Computed values

compound & symmetry & case & theory & remark & theoretical band gap [eV] \\
\hline
Pt2Te & P63/mmc & (0001) surface, 17.4 Å film & rVV10 & - & 0.00 \\
In$_2$GaPSb$_2$ & I$\bar{4}$m2, #119 & (100) face, 6.6 Å film & r2SCAN & - & 0.29 \\
TiV$_2$ & - & (110)-oriented slab, about 9 Å thick, with Sc for the outermost Ti & PBEsol+DMFT & - & 0.00 \\
V2Pd5 & C2/c & (100) surface, 12.1 Å film & HSE06 & - & 0.00 \\
HfPdGe & Cmc2$_1$, #36 & - & HSE06 & - & 0.00 \\
BaPdSi3 & I4mm & - & HISS & - & 0.00 \\
W$_2$Al & - & (11$\bar{2}$0)-oriented slab, about 13 Å thick ({110} on the underlying cubic axes), with Pt for the outermost Al & HSE06 & - & 0.00 \\
Mg2SeTe & I-42d & (110) surface, 17.5 Å film & HSE06 & - & 3.34 \\
Y$_3$Pt$_2$Ni & P4/mmm, #123 & (101) face, 13.0 Å film & PBEsol & - & 0.00 \\
Mg$_2$PtAg$_3$ & P2/m, #10 & - & SCAN+rVV10 & - & 0.00 \\
Ti2ZnAl3 & P63/mmc & (10-10) surface, 13.3 Å film & BEEF-vdW & - & 0.00 \\
CsCNSe & Pnma, #62 & (100) face, 4.0 Å film & r2SCAN & - & 4.58 \\
MgV$_2$Rh$_3$ & P4/mmm, #123 & - & HSE12 & - & 0.00 \\
Tl2RuCl2Br4 & C2/m & (001) facet, thickness t = 17.5 Å & r2SCAN & doubtful: the gap is so narrow that the bands may be crossed or inverted & 0.14 \\
CrPdP & P$\bar{6}$2m, #189 & (10$\bar{1}$0) face, 21.9 Å film & HISS & - & 0.00 \\
Fe$_4$Pd$_3$Ni & C2/m, #12 & (010) face, 5.4 Å film & HSE06 & - & 0.00 \\